Calculations on Au9Ag2CuIn3 [P3m1] (2 GPa) with DFT (PBE) yield a near-Fermi-level density of states (DOS, window half-width ≈ 0.4 eV) of 0.322 states/eV per atom.
With DFT (PBE), we obtain for Mo2RuCuAl8 [Pmm2] (-1% biaxial strain parallel to (001)) a near-Fermi-level density of states (DOS, window half-width ≈ 0.4 eV) of 0.466 states/eV per atom.
Calculations on MoSi3C4 [Cm] (-3% uniaxial deformation along [001], cell otherwise fixed) with DFT (PBE) (remark: doubtful: the average over energy may be far from the value at the Fermi level itself, and can even change the other way) yield a near-Fermi-level density of states (DOS, window half-width ≈ 0.4 eV) of 0.237 states/eV per atom.
With DFT (PBEsol), we obtain for lithium indium telluride [Fd-3m] (remark: doubtful) a near-Fermi-level density of states (DOS, window half-width ≈ 0.4 eV) of 0.254 states/eV per atom.
Calculations on Hf2ZrC3 [Cmcm] with rev-vdW-DF2 yield a near-Fermi-level density of states (DOS, window half-width ≈ 0.4 eV) of 0.139 states/eV per atom.
Calculations on HfZrTi2N2 [P2_1] (-2.4% biaxial strain parallel to (010)) with DFT (LDA) yield a near-Fermi-level density of states (DOS, window half-width ≈ 0.4 eV) of 0.535 states/eV per atom.
Calculations on CoPtNi2Si4 [P2_1/m] with DFT (PBE) yield a near-Fermi-level density of states (DOS, window half-width ≈ 0.4 eV) of 0.307 states/eV per atom.
Calculations on Co2CrFe3O8 [R-3m] (+1.5% biaxial strain parallel to (0001)) with DFT (PBE) yield a near-Fermi-level density of states (DOS, window half-width ≈ 0.4 eV) of 0.752 states/eV per atom, a DOS spin polarization near E_F of -9.46 %, a maximum atom-resolved spin moment of 3.556 μB, a strain energy E_s of 3.501 meV per atom and an average in-plane stress (tensile positive) of 3.798 GPa.
Calculations on W4Mo3N7 [P-6m2] (-2.4% biaxial strain parallel to (11-20)) with DFT (r2SCAN) yield a near-Fermi-level density of states (DOS, window half-width ≈ 0.4 eV) of 0.520 states/eV per atom, a strain energy E_s of 30.19 meV per atom and an average in-plane stress (tensile positive) of -20.08 GPa.
With r²SCAN+D3(BJ), we obtain for W3MoSe3Te5 [Pm] (uniaxial strain ε = +0.8% along [010]) a near-Fermi-level density of states (DOS, window half-width ≈ 0.4 eV) of 0.221 states/eV per atom.
Calculations on iron diselenide [Pa-3] with DFT (PBE) (remark: doubtful) yield a near-Fermi-level density of states (DOS, window half-width ≈ 0.4 eV) of 0.182 states/eV per atom.
Calculations on Nb2WMoSe8 [Pmm2] with r²SCAN+D3(BJ) yield a near-Fermi-level density of states (DOS, window half-width ≈ 0.4 eV) of 0.475 states/eV per atom.
With PBE+rVV10L, we obtain for W12TaMo [P-1] a near-Fermi-level density of states (DOS, window half-width ≈ 0.4 eV) of 0.434 states/eV per atom.
Calculations on Sn2Si4C5Ge [P3m1] (+1% biaxial strain parallel to (0001)) with DFT (r2SCAN) yield a near-Fermi-level density of states (DOS, window half-width ≈ 0.4 eV) of 0.151 states/eV per atom.
Calculations on ZrNbO4 [Pmmn] with DFT (r2SCAN) (remark: doubtful) yield a near-Fermi-level density of states (DOS, window half-width ≈ 0.4 eV) of 0.504 states/eV per atom.
With DFT (r2SCAN), we obtain for TiMo4Cr3N8 [P3m1] (-3% biaxial strain in the (0001) plane) a near-Fermi-level density of states (DOS, window half-width ≈ 0.4 eV) of 0.478 states/eV per atom, a strain energy E_s of 39.48 meV per atom and an average in-plane stress (tensile positive) of -23.73 GPa.